Calculated properties

When the (0 1 0) surface of Ag$_2$CdSSnTe$_3$ [Cm] is calculated with r²SCAN, the r²SCAN adsorption energy E$_{ads}$ of molecularly adsorbed H$_2$ is -0.07 eV.
We ran r²SCAN on the (001) surface of LiRh5In6 [Pmmn] and found that its r²SCAN adsorption energy E$_{ads}$ of molecularly adsorbed H$_2$ is -0.06 eV.
When the (1 1 4) surface of intermetallic Mg$_8$TiHg$_7$ [Pmm2] is calculated with r²SCAN, the r²SCAN adsorption energy E$_{ads}$ of molecularly adsorbed H$_2$ is -0.37 eV.
When the (001) surface of Ca4WO7 [P21] is calculated with r²SCAN, the r²SCAN adsorption energy E$_{ads}$ of molecularly adsorbed H$_2$ is -0.12 eV.
We ran r²SCAN on the (1 0 0) surface of tribarium silicate [I4/mcm] and found that its r²SCAN adsorption energy E$_{ads}$ of molecularly adsorbed H$_2$ is -0.13 eV.
We ran r²SCAN on the (1 0 0) surface of molybdenum technetium oxide (MoTcO$_6$) [Fm$\bar{3}$m] and found that its r²SCAN adsorption energy E$_{ads}$ of molecularly adsorbed H$_2$ is -0.09 eV.
We ran r²SCAN on the (112) surface of Ni2Cu2Zn3Sn [P-4m2] and found that its r²SCAN adsorption energy E$_{ads}$ of molecularly adsorbed H$_2$ is -0.18 eV.
We ran r²SCAN on the (0001) surface of lanthanum molybdenum oxide (La$_6$MoO$_{12}$) [R$\bar{3}$] and found that its r²SCAN adsorption energy E$_{ads}$ of molecularly adsorbed H$_2$ is -0.08 eV.
When the (0 0 1) surface of lanthanum yttrium sulfide (LaY$_2$S$_4$) [Cmcm] is calculated with r²SCAN, the r²SCAN adsorption energy E$_{ads}$ of molecularly adsorbed H$_2$ is -0.15 eV.
When the (1 0 0) surface of molybdenum rhenium arsenide (MoRe$_2$As$_7$) [Fmm2] is calculated with r²SCAN, the r²SCAN adsorption energy E$_{ads}$ of molecularly adsorbed H$_2$ is -0.41 eV.
We ran r²SCAN on the (2 1 1) surface of calcium pyrotantalate [Fd$\bar{3}$m] and found that its r²SCAN adsorption energy E$_{ads}$ of molecularly adsorbed H$_2$ is -0.14 eV.
We ran r²SCAN on the (-141) surface of TiZnAl17As19 [P1] and found that its r²SCAN adsorption energy E$_{ads}$ of molecularly adsorbed H$_2$ is -0.40 eV.
When the (0 0 1) surface of strontium tantalum oxide (Sr$_2$TaO$_4$) [I4/mmm] is calculated with r²SCAN, the r²SCAN adsorption energy E$_{ads}$ of molecularly adsorbed H$_2$ is -0.06 eV.
We ran r²SCAN on the (0 1 0) surface of CuIn$_{36}$NaNi$_{17}$Sn$_5$ [P1] and found that its r²SCAN adsorption energy E$_{ads}$ of molecularly adsorbed H$_2$ is -0.40 eV.
When the (1 1 0) surface of yttrium nickel oxide (YNi$_7$O$_{12}$) [Im$\bar{3}$] is calculated with r²SCAN, the r²SCAN adsorption energy E$_{ads}$ of molecularly adsorbed H$_2$ is -0.19 eV.
When the (1 0 0) surface of calcium gallium oxide (CaGa$_4$O$_7$) [C2/c] is calculated with r²SCAN, the r²SCAN adsorption energy E$_{ads}$ of molecularly adsorbed H$_2$ is -0.12 eV.
We ran r²SCAN on the (10-11) surface of CrZr6Br12 [R-3] and found that its r²SCAN adsorption energy E$_{ads}$ of molecularly adsorbed H$_2$ is -0.10 eV.
We ran r²SCAN on the (100) surface of orthorhombic CaZrO3 [Pnma] and found that its r²SCAN adsorption energy E$_{ads}$ of molecularly adsorbed H$_2$ is -0.09 eV.
We ran r²SCAN on the (0 0 1) surface of intermetallic LiMgNiZn$_3$ [C2] and found that its r²SCAN adsorption energy E$_{ads}$ of molecularly adsorbed H$_2$ is -0.09 eV.
We ran r²SCAN on the (1 0 1) surface of lithium palladium scandium telluride (LiPd$_2$ScTe$_2$) [I$\bar{4}$2d] and found that its r²SCAN adsorption energy E$_{ads}$ of molecularly adsorbed H$_2$ is -0.30 eV.
When the (100) surface of K2ZnSnO4 [I-4] is calculated with r²SCAN, the r²SCAN adsorption energy E$_{ads}$ of molecularly adsorbed H$_2$ is -0.16 eV.
We ran r²SCAN on the (01$\bar{1}$4) surface of lanthanum gold bismuth antimonide (La$_5$Au$_2$Bi$_3$Sb$_2$) [P$\bar{3}$m1] and found that its r²SCAN adsorption energy E$_{ads}$ of molecularly adsorbed H$_2$ is -0.14 eV.
When the (1 0 1) surface of zirconium silicon selenide [Pnma] is calculated with r²SCAN, the r²SCAN adsorption energy E$_{ads}$ of molecularly adsorbed H$_2$ is -0.18 eV.
When the (001) surface of Y2BiO [P4/nmm] is calculated with r²SCAN, the r²SCAN adsorption energy E$_{ads}$ of molecularly adsorbed H$_2$ is -0.17 eV.
When the (1 0 0) surface of BaGeKLiO$_4$ [I$\bar{4}$] is calculated with r²SCAN, the r²SCAN adsorption energy E$_{ads}$ of molecularly adsorbed H$_2$ is -0.09 eV.
When the (0 1 0) surface of intermetallic HfZrPd$_2$Au$_4$ [P2/c] is calculated with r²SCAN, the r²SCAN adsorption energy E$_{ads}$ of molecularly adsorbed H$_2$ is -0.34 eV.
When the (1 1 1) surface of scandium vanadium oxide (Sc$_7$VO$_{12}$) [C2/c] is calculated with r²SCAN, the r²SCAN adsorption energy E$_{ads}$ of molecularly adsorbed H$_2$ is -0.12 eV.
We ran r²SCAN on the (1 0 0) surface of tantalum molybdenum oxide (TaMoO$_4$) [I4$_1$md] and found that its r²SCAN adsorption energy E$_{ads}$ of molecularly adsorbed H$_2$ is -0.45 eV.
When the (1 0 0) surface of strontium ruthenium germanide (SrRuGe$_3$) [I4mm] is calculated with r²SCAN, the r²SCAN adsorption energy E$_{ads}$ of molecularly adsorbed H$_2$ is -0.77 eV.
We ran r²SCAN on the (1 1 1) surface of scandium gallium oxide (Sc$_3$GaO$_6$) [Ia$\bar{3}$] and found that its r²SCAN adsorption energy E$_{ads}$ of molecularly adsorbed H$_2$ is -0.13 eV.
We ran r²SCAN on the (010) surface of MoGaAl [Cmcm] and found that its r²SCAN adsorption energy E$_{ads}$ of molecularly adsorbed H$_2$ is -0.66 eV.
We ran r²SCAN on the (1 0 0) surface of thallium hafnium sulfide (TlHf$_2$S$_4$) [Pnma] and found that its r²SCAN adsorption energy E$_{ads}$ of molecularly adsorbed H$_2$ is -0.14 eV.